Calculated properties

According to DFT-r2SCAN, Cu2ZnGeTe4 (Ama2) (-0.75% uniaxial strain along [010]) has a strain energy per atom of 0.368 meV atom⁻¹ and a uniaxial stress σ (positive in tension) of -0.552 GPa. At the PET-OMat-S (machine-learned potential) level, orthorhombic BiY$_{4}$Sb$_{3}$ (Cmmm, no. 65) shows a cell volume per atom of 30.4 Å³ per atom. At the DFT-PBEsol level, triclinic VFeSb$_{2}$O$_{8}$F$_{2}$ (P$\bar{1}$, no. 2) shows a calculated density of 4.789 g cm⁻³, an average nearest-neighbor distance ⟨d$_{NN}$⟩ of 1.860 Å, a cell parameter a of 5.276 Å, a lattice constant b of 5.967 Å, a unit-cell parameter c of 6.513 Å and an avg. NN distance at the Sb site (4 neighbors) of 1.983 Å. At the r²SCAN+rVV10 level, Li2TeS4 (I-42m) (remark: doubtful) shows a m$_{h}$* (harmonic average over directions) of 0.680 m0. At the HSEsol level, Li2MgCoN2 (R3m) (remark: not the ground state) shows a magnetization M of 0.50 μ_B/atom. At the DFT-PBEsol level, Ti3ZrC3 (Cmcm) shows a DOS within ~0.4 eV of E$_{F}$ of 0.440 states/eV per atom, a shear modulus (VRH average) of 136.5 GPa, a Young's modulus (Voigt–Reuss–Hill average) of 335.7 GPa, a Poisson's ratio (Voigt–Reuss–Hill average) of 0.230, a polycrystalline longitudinal sound velocity of 8.511 km s⁻¹ and a v$_{t}$ (polycrystal) of 5.040 km s⁻¹. According to DFT-r2SCAN, Pb2ZnWO6 (I4/m) (remark: doubtful) has a m$_{h}$* (harmonic average over directions) of 0.651 m0. According to rev-vdW-DF2, RbHg2ScTe4 (I222) has a calculated electronic band gap of 0.96 eV. At the SevenNet-0 (machine-learned potential) level, Cu2Nb2SeS5 (Cm) (remark: without LO-TO splitting) shows a highest phonon wavenumber at q = 0 (without LO–TO splitting) of 348 1/cm. At the SevenNet-0 (machine-learned potential) level, monoclinic AlIr$_{3}$WMo$_{2}$Ge$_{2}$ (Pm, no. 6) shows a frequency of the lowest Γ-point optical mode (negative values denote imaginary frequencies) of -36.34 1/cm. At the DFT-HSE06 level, trigonal ReMoTiS$_{6}$ (P3m1, no. 156) (at a pressure of 2 GPa) shows a magnetization M of 0.10 μ_B/atom. According to DFT (LDA), rhombohedral GaAuSTe (R3m, no. 160) (remark: doubtful: it includes the strain energy of another functional's geometry) has a heat of formation of -0.15 eV/atom. According to DFT-HSE06, orthorhombic Al$_{2}$Rh$_{3}$Ni$_{3}$ (Pmmm, no. 47) has a DOS within ~0.2 eV of E$_{F}$ of 0.122 states/eV per atom, a near-E$_{F}$ spin polarization of 12.38 % and a max. atomic spin moment m$_{s}$ of 1.266 Bohr magnetons. According to DFT-r2SCAN, tetragonal Mg$_{2}$GeO$_{4}$ (magnesium orthogermanate) (I$\bar{4}$2d, no. 122) has a calculated electronic band gap of 3.98 eV. In the lab, Mg2GeO4 (spinel, Fd-3m) shows an optical gap of 5.1 eV (film, spectroscopic ellipsometry). According to HSE06+D3, tetragonal CO$_{2}$ (carbon dioxide) (P4$_{2}$/mnm, no. 136) has a bulk elastic modulus of 6 GPa. When CO2 (I, Pa-3) is measured, the bulk modulus is 6 GPa (high-pressure phase, zero-pressure value). At the DFT-PBEsol level, URhIn (P-62m) (+1.5% biaxial strain in the (0001) plane, other dimensions held) shows a DOS within ~0.2 eV of E$_{F}$ of 2.160 states/eV per atom, a near-E$_{F}$ spin polarization of 58.58 %, a max. atomic spin moment m$_{s}$ of 1.778 Bohr magnetons, a strain energy per atom of 7.727 meV atom⁻¹ and an average in-plane stress (tensile positive) of 3.699 GPa. At the DFT-r2SCAN level, tetragonal WTi (I4$_{1}$/amd, no. 141) shows a cell volume per atom of 16.1 Å³ per atom. According to TASK, monoclinic Li$_{3}$PSSe$_{3}$ (Cm, no. 8) has a m$_{h}$* (harmonic average over directions) of 1.106 m0. At the DFT-PBEsol level, cubic Zn$_{7}$Ru (Fm$\bar{3}$m, no. 225) (+2% strain along the [001] axis, no transverse cell relaxation) shows a DOS within ~0.2 eV of E$_{F}$ of 0.489 states/eV per atom and a uniaxial stress σ (positive in tension) of 3.486 GPa. At the GW (G₀W₀@r²SCAN) level, monoclinic AuCl$_{3}$ (auric chloride) (P2$_{1}$/c, no. 14) (biaxially strained by -0.5% in the (001) plane) shows a calculated min. direct gap of 3.682 eV. According to WC, tetragonal Al$_{2}$Co$_{3}$Fe (P4/mmm, no. 123) (+1% uniaxial deformation along [001]) has a strain energy per atom of 0.624 meV atom⁻¹ and a uniaxial stress σ (positive in tension) of 1.792 GPa. At the DFT-PBEsol level, tetragonal PbRuBa$_{2}$S$_{6}$ (P4/mmm, no. 123) (at a pressure of 4 GPa) (remark: doubtful) shows a near-E$_{F}$ spin polarization of -42.73 %. At the DFT-PBEsol level, monoclinic Ni$_{8}$Co$_{4}$Fe (C2/m, no. 12) (at a pressure of 2 GPa) shows a cell volume per atom of 10.4 Å³ per atom. At the PET-OMat-S (machine-learned potential) level, rhombohedral Sn$_{2}$Ge$_{9}$Si$_{5}$ (R3m, no. 160) shows a shear modulus (VRH average) of 40.16 GPa, a Young's modulus (Voigt–Reuss–Hill average) of 98.36 GPa, a C11 of 116.6 GPa, a C12 of 30.98 GPa, a C13 of 27.42 GPa and a C33 of 131.2 GPa.